Computed values

According to r2SCAN+rVV10, vacancy-ordered double perovskite cesium tin(IV) iodide has a phonon contribution to the Helmholtz free energy (T = 50 K) of 9 meV per atom, a phonon contribution to the Helmholtz free energy (T = 100 K) of -3 meV per atom, a phonon contribution to the Helmholtz free energy (T = 200 K) of -44 meV per atom, a phonon contribution to the Helmholtz free energy (T = 298 K) of -98 meV per atom, a phonon contribution to the Helmholtz free energy (T = 600 K) of -306 meV per atom and a phonon contribution to the Helmholtz free energy (T = 1000 K) of -642 meV per atom.

According to r2SCAN+rVV10, the barium aluminum arsenide Ba3Al2As4 (space group Pnma) has a phonon contribution to the Helmholtz free energy (T = 50 K) of 27 meV per atom, a phonon contribution to the Helmholtz free energy (T = 100 K) of 21 meV per atom, a phonon contribution to the Helmholtz free energy (T = 200 K) of -2 meV per atom, a phonon contribution to the Helmholtz free energy (T = 298 K) of -37 meV per atom, a phonon contribution to the Helmholtz free energy (T = 600 K) of -186 meV per atom and a phonon contribution to the Helmholtz free energy (T = 1000 K) of -443 meV per atom.